Q: What does rev-vdW-DF2//r²SCAN+rVV10 give for the ligand transfer F* + HCl → Cl* + HF, which hands Cl to a top Hf atom (originally bonded to 6 F) on amorphous HfF4 (1.39 nm² cell) (remark: r2SCAN+rVV10 missed its lab check on barriers; one site of one small amorphous model)?
A: The forward activation barrier starting from the adsorbed reactant is 0.33 eV, the energy of the TS referenced to the separated reactants is -0.09 eV, the reverse barrier height referenced to the adsorbed products is 0.13 eV and the effective barrier including desorption, defined as the largest rise from any state to a later state is 0.63 eV.

Task: estimate the r²SCAN+rVV10 result for the reaction SiMe3(NMe2) → SiMe3* + NMe2* (SiMe3(NMe2) = (dimethylamino)trimethylsilane) on hydroxylated monoclinic ZrO2 (-111) surface with a bridging OH density of 4.5 nm⁻² (1.33 nm² surface unit cell) (remark: this method missed its lab check on barriers; includes a rearrangement of the surface; the saddle may be that of another motion).
Answer: ETS − EIS, with the adsorbed state as initial state (IS) 1.27 eV

Task: estimate the r²SCAN+rVV10 result for the etch step F2(g) → F (on 1 In and 1 O) + F (on 2 In) (F2 breaking its F-F bond) on bare bixbyite In2O3(111) slab (1.78 nm² supercell) (remark: not checked against measurements; no saddle was found; the barrier from the intact adsorbed state is unknown).
Answer: activation energy relative to the start of the reaction path 0.00 eV

Q: What does RPBE//r²SCAN+rVV10 give for the reaction AlMe2* → AlMe* + Me* (further dissociation; following AlMe3 → AlMe2* + Me*; the grafted Al is bonded to three Ru of the surface) on Ru(0001) clean surface (surface cell area 1.01 nm²) (remark: not checked against measurements; a higher saddle may lie on the way; a ligand had already left the adsorbed group, unlike in the equation; the starting fragment isn't quite the equation's; the surface rearranged as it relaxed)?
A: The activation energy Ea is 1.35 eV.

Task: estimate the RPBE//r²SCAN+rVV10 result for the reaction O-H* + AlCl3 → O-AlCl2* + HCl (first ligand exchange) on Ge(100)-(2×1) with one OH and one H per dimer, all OH on the same side of the dimer row (surface cell area 1.28 nm²) (remark: r2SCAN+rVV10 missed its lab check on barriers).
Answer: surface reaction barrier from the adsorbed reactant, E_act 1.03 eV, apparent barrier referenced to separated reactants -0.07 eV, reverse reaction barrier measured from an intermediate 0.13 eV and energetic span of the reaction path, desorption included (largest rise from any state to a later one) 1.03 eV

Task: estimate the HSE06-D3(BJ)//r²SCAN+rVV10 with a CCSD(T) cluster correction result for the etch step H2O2(g) → H2O (near the surface, with no covalent bond to it) + O (on the site's own Si and its neighbour Si), with the surface's Si-Si (the named bond) parted (the first reaction of H2O2 near the Si-Si dimer bond of (*O)(*Si)(*SiH)SiH; O inserted in one of its back bonds) on Si(100)-(2×1), with one H on each dimer atom (1.18 nm² cell) (remark: r2SCAN+rVV10 missed its lab check on barriers; another bond may react more easily).
Answer: forward activation barrier starting from the adsorbed reactant 0.93 eV, energy of the TS referenced to the separated reactants 0.61 eV, reverse barrier 6.57 eV and overall activation energy, taken as the largest climb from any state to a later one 0.93 eV

Task: estimate the HSE06-D3(BJ)//r²SCAN+rVV10 result for the reaction Ru(acac)3 → Ru(acac)2* + acac* (Ru(acac)3 = tris(acetylacetonato)ruthenium) on amorphous Ta2O5 with 4.7 OH per nm² (1.27 nm² cell) (remark: r2SCAN+rVV10 missed its lab check on barriers; a lower path may exist; crowded by its periodic images; one patch of a glass that a learned potential made; other bonds change too; the saddle may be that of another motion; the slab has a lower form).
Answer: ETS − EIS, with the adsorbed state as initial state (IS) 2.24 eV and transition-state energy referenced to the reactants at infinite separation 0.14 eV

Q: What does PBE0-D3(BJ) on r²SCAN+rVV10 geometries give for the reaction Si-O + H2O → Si-OH + H-O of one molecule with one Si-O bond in amorphous ZrSiO4 (at one 1.64 Å bond picked for a low transition state, with the attacked Si bonded to 4 O, and the leaving O to 1 Si and 2 Zr at angles of 100° and 137° to the bond) (remark: barely checked against measurements; a learned potential made the glass; other bonds change too; probably about 0.2 eV too low, to judge by coupled cluster on molecules; the search is unsure in glasses with a metal; the highest of 2 saddles; includes the molecule's move from another atom, where it may react more easily; the attacked bond doesn't fully break)?
A: The activation energy Ea from the lowest-energy pre-reaction state at the bond is 1.22 eV.

Task: estimate the optB88-vdW//r²SCAN+rVV10 result for the reaction C4H10O3P* + H2O → BuPO3H2 + OH* at a full inhibitor layer of butylphosphonic acid (bound by BuPO3H2 + OH* → PC4H10O3* + H2O; 0.7 per nm²) on methylated amorphous SiO2 (a model of SiOCH), with 2.8 Si-CH3 and 1.4 OH per nm² (1.45 nm² cell) (remark: r2SCAN+rVV10 missed its lab check on layers' densities and losses; one patch of a glass that a learned potential made; the products lie above the transition state; the saddle covers only an earlier part of the step; the slab may have a lower form).
Answer: ETS − EIS, with the adsorbed state as initial state (IS) 0.66 eV and transition-state energy referenced to the reactants at infinite separation 0.16 eV

Task: estimate the r²SCAN+rVV10 result for the reaction Ge (second layer) + Si (top layer) → Ge (top layer) + Si (second layer) (direct exchange between the top two layers; the two bonded atoms swap places directly, with no adatom or vacancy to help) on biaxially strained Cl-covered Si(001)-(2×1), ε = +1.5% (surface cell area 2.44 nm²) (remark: not checked against measurements).
Answer: activation energy Ea 3.52 eV and reverse barrier 3.17 eV

Task: estimate the r²SCAN+rVV10 result for the ligand transfer O* + BBr3 → O-BBr2* + Br*, which hands Br to a top Al atom (originally bonded to 3 O) on clean (0001) facet of α-Al2O3 (surface unit cell of 1.37 nm²) (remark: not checked against measurements).
Answer: forward activation barrier starting from the adsorbed reactant 0.12 eV, energy of the TS referenced to the separated reactants -0.70 eV, reverse barrier 2.62 eV and overall activation energy, taken as the largest climb from any state to a later one 0.12 eV

Task: estimate the r²SCAN+rVV10 result for the reaction Mo(PhEt)2 → C16H19Mo* + H* (by C-H scission; Mo(PhEt)2 = bis(ethylbenzene)molybdenum) at a full inhibitor layer of butanethiol (bound by BuSH → C4H9* + S* + ½ H2; 2.7 per nm²), less one molecule per cell, on bare W(110) surface (1.48 nm² surface unit cell) (remark: not checked against measurements).
Answer: ETS − EIS, with the adsorbed state as initial state (IS) 0.40 eV

Task: estimate the optB88-vdW//r²SCAN+rVV10 result for the reaction OH* + aniline → NHPh* + H2O on amorphous HfO2 with 6.7 OH/nm² (1.19 nm² surface unit cell) (remark: r2SCAN+rVV10 missed its lab check on barriers; one patch of a glass that a learned potential made).
Answer: ETS − EIS, with the adsorbed state as initial state (IS) 1.08 eV and transition-state energy referenced to the reactants at infinite separation -0.34 eV

Task: estimate the r²SCAN+rVV10 result for the reaction C6H6N* + H2O → aniline + OH* at a full inhibitor layer of aniline (bound by aniline + OH* → C6H6N* + H2O; 2.7 per nm²) on amorphous TiO2 with 4.1 OH/nm² (1.46 nm² surface unit cell) (remark: this method missed its lab check on layers' densities and losses; a lower path may exist; one patch of a glass that a learned potential made).
Answer: ETS − EIS, with the adsorbed state as initial state (IS) 0.54 eV and transition-state energy referenced to the reactants at infinite separation -0.20 eV

Task: estimate the HSE06-D3(BJ)//r²SCAN+rVV10 result for the reaction O-H* + Ru(dmpd)2 → O-Ru(dmpd)* + Hdmpd (Ru(dmpd)2 = bis(2,4-dimethylpentadienyl)ruthenium) on Cu2O(100) with 5.6 bridging OH/nm² (model of native copper oxide) (1.43 nm² surface unit cell) (remark: r2SCAN+rVV10 missed its lab check on barriers; the saddle may be that of another motion).
Answer: ETS − EIS, with the adsorbed state as initial state (IS) 1.27 eV and transition-state energy referenced to the reactants at infinite separation 0.15 eV

Task: estimate the HSE06-D3(BJ)//r²SCAN+rVV10 with a CCSD(T) cluster correction result for the reaction CH3* → CH2* + H* (decomposition of an adsorbed fragment; the group's H moves to a surface C atom that is two bonds from its site) at two neighbouring top atoms (C-CH3 and bare C) on otherwise H-covered diamond(111) (0.88 nm² surface cell) (remark: r2SCAN+rVV10 missed its lab check on barriers).
Answer: Ea 1.32 eV and reverse barrier 1.35 eV

Q: What does PBE0-D3(BJ) on r²SCAN+rVV10 geometries give for the reaction Si-CH3 + HF → Si-F + CH4 of one molecule with one Si-CH3 bond in hydrogenated amorphous SiC with 42 atomic percent hydrogen (simulated as Si40C44H60) (at the bond with the most stable TS found) (remark: barely checked against measurements; the glass is a bond-switching model; probably about 0.2 eV too low, to judge by coupled cluster on molecules)?
A: The activation energy Ea from the lowest-energy pre-reaction state at the bond is 1.64 eV.

Task: estimate the HSE06-D3(BJ)//r²SCAN+rVV10 result for the reaction CH3* + H* → CH4(g) (recombinative desorption) at two neighbouring top atoms (Ga-CH3 and Ga-H) on otherwise hydrogen-passivated GaN(0001) with an in-plane strain of +3.0% (θ_H = 0.75 ML, cell area 1.11 nm²) (remark: r2SCAN+rVV10 missed its lab check on barriers).
Answer: activation energy Ea 2.62 eV and Eb,rev referenced to the adsorbed products 0.76 eV

Q: What does HSE06-D3(BJ)//r²SCAN+rVV10 give for the reaction C5H7O2* + H* → Hacac at a full inhibitor layer of acetylacetone (enol) (bound by Hacac + NH2* → C5H7O2* + NH3; 3.4 per nm²) on amorphous Si3N4 with 4.3×10¹⁴ cm⁻² NH2 and 4.3×10¹⁴ cm⁻² NH (1.16 nm² surface unit cell) (remark: r2SCAN+rVV10 missed its lab check on layers' densities and losses; a higher saddle may lie on the way; from a constrained structure, not a true saddle; its edge-sharing tetrahedra may be unusually reactive; one patch of a glass that a learned potential made; the slab has a lower form)?
A: The reaction barrier is 4.41 eV.

Task: estimate the r²SCAN+rVV10 result for the reaction Si (adatom) + In (top layer) → Si (top layer) + In (adatom) (an adatom's exchange into the top layer) on bare InN(10-10) surface (surface cell area 1.61 nm²) (remark: not checked against measurements; a carrier lies partly on the slab's underside; its electronic state is in doubt).
Answer: activation barrier from an intermediate 0.91 eV and reverse barrier 3.15 eV

Q: What does HSE06-D3(BJ)//r²SCAN+rVV10 give for the reaction Bi (adatom) + As (top layer) → Bi (top layer) + As (adatom) (an adatom's exchange into the top layer) on bare AlAs(110) surface (surface cell area 1.36 nm²) (remark: not checked against measurements; a lower path may exist)?
A: The activation energy Ea is 1.72 eV and the reverse barrier is 0.79 eV.

Task: estimate the rev-vdW-DF2//r²SCAN+rVV10 result for the reaction MoOCl4 → MoCl4* + O* at a full inhibitor layer of aniline (bound by aniline → C6H6N* + ½ H2; 2.6 per nm²) on bare Mo(110) surface (1.54 nm² surface unit cell) (remark: not checked against measurements; from a constrained structure, not a true saddle; the adsorbed precursor is ionized, so this holds only at about one per cell).
Answer: ETS − EIS, with the adsorbed state as initial state (IS) 1.66 eV

Q: What does RPBE//r²SCAN+rVV10 give for the reaction CoCp2 → C10H9Co* + H* (by C-H scission; CoCp2 = bis(cyclopentadienyl)cobalt) on bare Cu(111) surface (0.88 nm² surface unit cell) (remark: r2SCAN+rVV10 missed its lab check on barriers)?
A: The ETS − EIS, with the adsorbed state as initial state (IS) is 1.34 eV and the transition-state energy referenced to the reactants at infinite separation is 1.37 eV.

Task: estimate the HSE06-D3(BJ)//r²SCAN+rVV10 result for the reaction Ge (adatom) + Ga (top layer) → Ge (top layer) + Ga (adatom) (an adatom's exchange into the top layer) on bare GaN(10-10) surface (surface cell area 1.32 nm²) (remark: not checked against measurements).
Answer: activation energy Ea 1.39 eV and reverse barrier 1.90 eV